{"formula": "WRu6Ti5", "sg": "#65", "case": "on the lattice of WRu6Al5", "xc": "PBEsol", "K_0 [GPa]": 314}
{"formula": "ordered Cd0.8Zn0.2O", "sg": "#79", "xc": "MACE-MPA-0 (machine-learned potential)", "K_0 [GPa]": 121}
{"formula": "EuNi4Sb2", "sg": "#140", "xc": "MACE-MPA-0 (machine-learned potential)", "K_0 [GPa]": 103}
{"formula": "CaH2", "sg": "P4/nmm", "xc": "PBEsol", "K_0 [GPa]": 46}
{"formula": "NaCaTlGe", "sg": "#216", "xc": "rev-vdW-DF2", "K_0 [GPa]": 34}
{"formula": "ZnAg7", "sg": "#225", "xc": "PBEsol", "K_0 [GPa]": 119}
{"formula": "AgZn5", "sg": "#65", "xc": "PBEsol", "K_0 [GPa]": 95}
{"formula": "Mg3BeN2O", "sg": "P4/mmm", "xc": "MACE-MPA-0 (machine-learned potential)", "K_0 [GPa]": 149}
{"formula": "Rb2O", "sg": "#225", "case": "on the lattice of K2O", "xc": "SevenNet-0 (machine-learned potential)", "K_0 [GPa]": 51}
{"formula": "CsKZnPb", "sg": "Ama2", "xc": "PET-OMat-S (machine-learned potential)", "K_0 [GPa]": 10}
{"formula": "Pt5Cu7", "sg": "#65", "xc": "r2SCAN", "K_0 [GPa]": 203}
{"formula": "Hf2NbAl", "sg": "#63", "xc": "PBEsol", "K_0 [GPa]": 129}
{"formula": "Co2Ga2Sn", "sg": "#164", "xc": "r2SCAN", "K_0 [GPa]": 145}
{"formula": "PoAsBr", "sg": "#156", "xc": "PET-MAD-S 1.6+D3(BJ) (machine-learned potential)", "K_0 [GPa]": 36}
{"formula": "Cu3CS4", "sg": "#121", "xc": "PET-OMat-S (machine-learned potential)", "K_0 [GPa]": 98}
{"formula": "Ti5Ni6Cu", "sg": "#71", "xc": "MACE-MPA-0 (machine-learned potential)", "K_0 [GPa]": 140}
{"formula": "Pd2AuAgSn4", "sg": "P-3m1", "case": "on the lattice of Pd2AuCuSn4", "xc": "MACE-MPA-0 (machine-learned potential)", "K_0 [GPa]": 104}
{"formula": "InAg2SnBi", "sg": "C2/m", "xc": "MACE-MPA-0 (machine-learned potential)", "K_0 [GPa]": 42}
{"formula": "YbAg2", "sg": "#227", "xc": "PET-OMat-S (machine-learned potential)", "K_0 [GPa]": 76}
{"formula": "CoCu3", "sg": "#65", "xc": "LDA", "K_0 [GPa]": 206}
{"formula": "ZrPdCuIn", "sg": "#216", "xc": "PET-OMat-S (machine-learned potential)", "K_0 [GPa]": 127}
{"formula": "Na2HfF6", "sg": "#162", "xc": "PBEsol", "K_0 [GPa]": 45}
{"formula": "Ag5Al3", "sg": "P3m1", "xc": "PET-OMat-S (machine-learned potential)", "K_0 [GPa]": 84}
{"formula": "Ca2ReRh3", "sg": "R-3m", "xc": "SevenNet-0 (machine-learned potential)", "K_0 [GPa]": 133}
{"formula": "Cd3STe2", "sg": "#44", "xc": "Stillinger-Weber (force field)", "K_0 [GPa]": 47}
{"formula": "rock-salt NpP", "xc": "PBEsol", "K_0 [GPa]": 102}
{"formula": "TaW4Mo5", "sg": "P4/mmm", "xc": "EAM (force field)", "K_0 [GPa]": 280}
{"formula": "VMoP2", "sg": "P3m1", "xc": "PET-MAD-S 1.6 (machine-learned potential)", "K_0 [GPa]": 189}
{"formula": "Al3B4N6As", "sg": "#160", "xc": "PET-MAD-S 1.6 (machine-learned potential)", "K_0 [GPa]": 226}
{"formula": "VIrCoNi", "sg": "#47", "xc": "PBEsol", "K_0 [GPa]": 281}
{"formula": "RhCo2Ni2Al5", "sg": "#123", "xc": "PBEsol", "K_0 [GPa]": 188}
{"formula": "CoInSn", "sg": "F-43m", "xc": "PBEsol", "K_0 [GPa]": 107}